Simulation summary

Formula & Symmetry & Theory & Remark & Result & experimental value \\
\hline
alpha-GaO(OH) & - & r²SCAN & - & gap slope with pressure 67.1 meV/GPa; calculated gap slope with log volume -9.20 eV; hydrostatic bulk modulus 137 GPa & - \\
TaP$_4$S$_5$Cl$_5$ & P$\bar{1}$ & r²SCAN+rVV10 & - & gap slope with pressure -115 meV/GPa; calculated gap slope with log volume 1.46 eV; calculated least direct gap slope with log volume 1.47 eV; hydrostatic bulk modulus 12.8 GPa & - \\
Rb2Cd2Be3F12 & P213 & r²SCAN & - & gap slope with pressure 24.5 meV/GPa; calculated gap slope with log volume -0.78 eV; calculated least direct gap slope with log volume -0.98 eV; hydrostatic bulk modulus 31.8 GPa & - \\
3C-GaP & - & r²SCAN & - & gap slope with pressure -18.9 meV/GPa; calculated gap slope with log volume 1.66 eV; calculated least direct gap slope with log volume -8.85 eV; hydrostatic bulk modulus 87.8 GPa & pressure slope of the gap = -14 meV/GPa, bulk modulus = 91.43 GPa \\
KOsOF4 & C2/m & r²SCAN & - & gap slope with pressure -37.2 meV/GPa; calculated gap slope with log volume 0.88 eV; calculated least direct gap slope with log volume 0.44 eV; log moment slope with log volume 0.08; hydrostatic bulk modulus 23.7 GPa & - \\
Ba$_2$La$_2$CoTe$_2$O$_{12}$ & R$\bar{3}$ & r²SCAN+U & - & gap slope with pressure 10.0 meV/GPa; calculated gap slope with log volume -1.06 eV; calculated least direct gap slope with log volume -1.23 eV; log moment slope with log volume 0.02; hydrostatic bulk modulus 106 GPa & - \\
Li$_2$Ti$_2$(PO$_4$)$_3$ & Pbcn & r²SCAN+U & - & gap slope with pressure 1.1 meV/GPa; calculated gap slope with log volume -0.14 eV; calculated least direct gap slope with log volume -0.14 eV; log moment slope with log volume 0.40; hydrostatic bulk modulus 121 GPa & - \\
YCr(BO$_3$)$_2$ & R$\bar{3}$ & r²SCAN+U & - & gap slope with pressure 9.5 meV/GPa; calculated gap slope with log volume -1.62 eV; calculated least direct gap slope with log volume -1.82 eV; log moment slope with log volume 0.13; hydrostatic bulk modulus 170 GPa & - \\
BaAuScS$_3$ & P2$_1$/m & r²SCAN & - & gap slope with pressure -13.5 meV/GPa; calculated gap slope with log volume 0.77 eV; calculated least direct gap slope with log volume 0.77 eV; hydrostatic bulk modulus 57.0 GPa & - \\
KAgHfS$_3$ & P2$_1$/m & r²SCAN & - & gap slope with pressure -66.1 meV/GPa; calculated gap slope with log volume 2.11 eV; calculated least direct gap slope with log volume 1.78 eV; hydrostatic bulk modulus 31.8 GPa & - \\
PdSe2 & C2/c & r²SCAN & - & gap slope with pressure -31.2 meV/GPa; calculated gap slope with log volume 1.53 eV; calculated least direct gap slope with log volume 4.79 eV; hydrostatic bulk modulus 49.0 GPa & - \\
CoCr(PO$_4$)$_2$ & P2$_1$/m & r²SCAN+U & - & gap slope with pressure -3.3 meV/GPa; calculated gap slope with log volume 0.25 eV; calculated least direct gap slope with log volume 0.37 eV; log moment slope with log volume 0.05; hydrostatic bulk modulus 75.9 GPa & - \\
AgRh(SO4)2 & C2/m & r²SCAN & - & gap slope with pressure 7.3 meV/GPa; calculated gap slope with log volume -0.34 eV; calculated least direct gap slope with log volume -0.27 eV; hydrostatic bulk modulus 45.7 GPa & - \\
BiSnBS4 & P21 & r²SCAN+rVV10 & - & gap slope with pressure -161 meV/GPa; calculated gap slope with log volume 3.56 eV; calculated least direct gap slope with log volume 3.52 eV; hydrostatic bulk modulus 22.0 GPa & - \\
La$_3$CuO$_2$S$_3$ & Pnma & r²SCAN & - & gap slope with pressure -8.3 meV/GPa; calculated gap slope with log volume 0.75 eV; calculated least direct gap slope with log volume 0.75 eV; hydrostatic bulk modulus 89.8 GPa & - \\
InIrSe$_3$ & R$\bar{3}$ & r²SCAN+rVV10 & - & gap slope with pressure 118 meV/GPa; calculated gap slope with log volume -5.90 eV; hydrostatic bulk modulus 49.9 GPa & - \\
Pr(HF)(BF$_4$)$_2$F & P2$_1$/m & r²SCAN & 4f levels left out & gap slope with pressure 111 meV/GPa; calculated gap slope with log volume -4.62 eV; calculated least direct gap slope with log volume -4.62 eV; hydrostatic bulk modulus 41.6 GPa & - \\
BaGe(SO$_4$)$_2$ & R$\bar{3}$m & r²SCAN & - & gap slope with pressure 24.2 meV/GPa; calculated gap slope with log volume -1.49 eV; calculated least direct gap slope with log volume -1.16 eV; hydrostatic bulk modulus 61.6 GPa & - \\
Ba$_2$Sr$_2$Bi$_2$S & I4/mmm & r²SCAN+rVV10 & - & gap slope with pressure -39.1 meV/GPa; calculated gap slope with log volume 1.31 eV; calculated least direct gap slope with log volume 1.29 eV; hydrostatic bulk modulus 33.6 GPa & - \\
Ruddlesden–Popper Cs$_2$SnI$_2$Cl$_2$ & - & r²SCAN+rVV10 & - & gap slope with pressure -167 meV/GPa; calculated gap slope with log volume 2.90 eV; calculated least direct gap slope with log volume 2.90 eV; hydrostatic bulk modulus 17.4 GPa & - \\
Sr$_2$SiO$_4$ & P2$_1$/m & r²SCAN & - & gap slope with pressure 107 meV/GPa; calculated gap slope with log volume -6.80 eV; calculated least direct gap slope with log volume -7.16 eV; hydrostatic bulk modulus 63.8 GPa & - \\
HS2IO8 & P21/c & r²SCAN+rVV10 & - & gap slope with pressure -14.0 meV/GPa; calculated gap slope with log volume 0.26 eV; calculated least direct gap slope with log volume 0.51 eV; hydrostatic bulk modulus 18.8 GPa & - \\
C20H16N4O16Yb2 & P-1 & r²SCAN+rVV10 & - & gap slope with pressure -2.9 meV/GPa; calculated gap slope with log volume 0.09 eV; calculated least direct gap slope with log volume 0.09 eV; hydrostatic bulk modulus 29.9 GPa & - \\
ordered Mg$_2$Sn$_{0.5}$Si$_{0.5}$ & P4/mmm & r²SCAN & - & gap slope with pressure -26.5 meV/GPa; calculated gap slope with log volume 1.37 eV; calculated least direct gap slope with log volume 0.83 eV; hydrostatic bulk modulus 51.5 GPa & - \\
AlCrF$_6$ & R$\bar{3}$ & r²SCAN+U & - & gap slope with pressure 59.4 meV/GPa; calculated gap slope with log volume -2.21 eV; calculated least direct gap slope with log volume -2.21 eV; log moment slope with log volume -0.01; hydrostatic bulk modulus 37.2 GPa & - \\
Sr3Ta2O8 & R-3m & r²SCAN & - & gap slope with pressure 37.6 meV/GPa; calculated gap slope with log volume -2.96 eV; calculated least direct gap slope with log volume -2.69 eV; hydrostatic bulk modulus 78.6 GPa & - \\
Ba$_2$TiSe$_5$ & P2$_1$/c & r²SCAN+rVV10 & - & gap slope with pressure -25.6 meV/GPa; calculated gap slope with log volume 0.99 eV; calculated least direct gap slope with log volume 1.06 eV; hydrostatic bulk modulus 38.8 GPa & - \\
La$_2$YAgS$_5$ & Cmc2$_1$ & r²SCAN & - & gap slope with pressure -37.0 meV/GPa; calculated gap slope with log volume 2.80 eV; calculated least direct gap slope with log volume 2.67 eV; hydrostatic bulk modulus 75.7 GPa & - \\
NiO$_2$ & P6$_3$mc & r²SCAN+U+rVV10 & - & gap slope with pressure -63.5 meV/GPa; calculated gap slope with log volume 2.95 eV; calculated least direct gap slope with log volume 1.65 eV; hydrostatic bulk modulus 46.5 GPa & - \\
GaTaO$_4$ & Pnc2 & r²SCAN & - & gap slope with pressure 22.7 meV/GPa; calculated gap slope with log volume -4.85 eV; calculated least direct gap slope with log volume -4.21 eV; hydrostatic bulk modulus 214 GPa & - \\
C$_6$H$_4$CuN$_2$O$_{10}$ & C2/c & r²SCAN+rVV10 & - & gap slope with pressure -49.5 meV/GPa; calculated gap slope with log volume 1.14 eV; calculated least direct gap slope with log volume 1.02 eV; hydrostatic bulk modulus 23.1 GPa & - \\
La3CuSiSe7 & P63 & r²SCAN+rVV10 & - & gap slope with pressure -15.4 meV/GPa; calculated gap slope with log volume 0.91 eV; calculated least direct gap slope with log volume 0.24 eV; hydrostatic bulk modulus 59.4 GPa & - \\